Computed values

r²SCAN on r²SCAN+rVV10 geometries run on vacuum-separated ZrO2 (011) slab containing 8 cation planes and constructed from the non-centrosymmetric orthorhombic structure (space group Pca2_1), polar c axis, -1.5% in-plane biaxial strain, unpassivated, face labels refer to the polarization before relaxation (remark: not checked against measurements) finished: ΔE_bulk of the parent crystal at the same strain vs. the strain-free m-phase (P21/c) = 72.9 meV per cation
r²SCAN on r²SCAN+rVV10 geometries run on unsupported 5-cation-layer Hf0.5Zr0.5O2 (111) slab cleaved from the centrosymmetric orthorhombic Pbcn phase, (hkl) in the 4.9 × 5.7 × 5.2 Å cell setting, Hf/Zr ordered in alternate planes, in-plane εxx = εyy = +3%, no adsorbates (remark: not checked against measurements) finished: ΔE_bulk of the parent crystal at the same strain vs. the strain-free m-phase (P21/c) = 160.0 meV per cation